Computed values

tetragonal HfZrTa2Ge2 (I4mm), uniaxial [110] strain of -1%
functional: MACE-MPA-0 (machine-learned potential)
E(ε) − E(0): 1.803 meV per atom
axial stress under uniaxial loading (tensile positive): -3.141 GPa

orthorhombic WRuRhPt (Pmmm)
functional: r2SCAN+SOC
mean atomic volume: 14.4 Å³ per atom

HgCdC4N4S4 (I-4), -3% uniaxial strain along [100]
functional: r2SCAN meta-GGA
E(ε) − E(0): 1.195 meV per atom
axial stress under uniaxial loading (tensile positive): -0.636 GPa

In3Al2GaP6 (C2/m)
functional: HSE06 hybrid DFT
calculated energy gap: 0.00 eV

PbZrO3 (Cm)
functional: evGW0@r2SCAN
calculated energy gap: 3.44 eV

tetragonal YGe2NbO8 (I-4)
functional: r2SCAN meta-GGA
remark: doubtful
effective mass of electrons: 2.75 mₑ

BaCaCu2Ga2 (P-3m1)
functional: PET-OMAD-S (machine-learned potential)
mean atomic volume: 22.3 Å³ per atom

orthorhombic CdHgZn3S5 (Imm2)
functional: Stillinger-Weber (force field)
wavenumber of the lowest-lying optical phonon at the Brillouin zone centre (negative if imaginary): 43.53 cm^-1

tetragonal W4RhAl5 (P4/m)
functional: SG4
mean atomic volume: 14.7 Å³ per atom

TiSn2O6 (P-31m)
functional: r2SCAN meta-GGA
wavenumber of the lowest-lying optical phonon at the Brillouin zone centre (negative if imaginary): 83.86 cm^-1
ε∞ (isotropic average): 5.305
static refractive index n(0) averaged over directions: 2.303
birefringence Δn (ne − no): -0.017

monoclinic Mo3S3Se2Te (Cm), biaxial ε∥ = +0.75%, (001) plane
functional: SCAN0
calculated lowest direct bandgap: 2.595 eV

hexagonal KICl2 (P63/mmc)
functional: PET-OMAD-S (machine-learned potential)
formation enthalpy: -1.16 eV per atom

rhombohedral SrAuZnGa (R3m)
functional: HSE06 hybrid DFT
remark: without LO-TO splitting
ω_max(Γ): 184 cm^-1

monoclinic ordered GeS0.5Te1.5 (Cm), biaxial ε∥ = +1.6%, (001) plane
functional: HSE06+D3(BJ)
remark: doubtful: a label or description may not fit the structure that was computed
calculated lowest direct bandgap: 0.789 eV
E(ε) − E(0): 2.736 meV per atom
mean in-plane stress σ∥ (positive = tensile): 0.872 GPa

Zn4S3Se (P-4m2), at 16 GPa
functional: Stillinger-Weber (force field)
remark: without LO-TO splitting
ω_max(Γ): 579 cm^-1

Ru2GeSb (Pmc21)
functional: TPSS
electronic DOS in a window of about ±0.2 eV centered on the Fermi energy: 0.362 states/eV per atom

monoclinic TaAu4 (C2/m)
functional: DFT (PBEsol)
crystal density: 19.02 g/cm³
nearest-neighbor distance averaged over all atoms: 2.820 angstrom
a-axis length: 8.978 angstrom
unit-cell parameter b: 4.186 angstrom
c: 6.345 angstrom
β (conventional cell): 134.8 deg

L12 CrNi3
functional: r2SCAN meta-GGA
electronic DOS in a window of about ±0.2 eV centered on the Fermi energy: 1.085 states/eV per atom
average vF: 2.022 10⁵ m/s
spin polarisation near the Fermi level: 72.72 %
max. atomic spin moment ms: 2.665 Bohr magnetons

Li3Ta2NbO9 (Cmmm)
functional: r2SCAN meta-GGA
remark: doubtful
directionally averaged hole effective mass (harmonic mean): 1.637 mₑ

In5Al2P4As3 (R3m), +2.4% biaxial strain in the (0001) plane, other dimensions held
functional: DFT (PBEsol)
remark: without LO-TO splitting
ω_max(Γ): 413 cm^-1

cubic TaIrSi (F-43m), biaxial ε∥ = -1.5%, (001) plane
functional: HSE06 hybrid DFT
calculated lowest direct bandgap: 1.760 eV

rhombohedral ZrOHI (R-3m), at 8 GPa
functional: HSE06+D3(BJ)
mean atomic volume: 13.7 Å³ per atom

rhombohedral PbCrF6 (R-3)
functional: r2SCAN meta-GGA
wavenumber of the lowest-lying optical phonon at the Brillouin zone centre (negative if imaginary): 76.95 cm^-1

YScO3 (Imma)
functional: DD-RSH-CAM
calculated lowest direct bandgap: 6.432 eV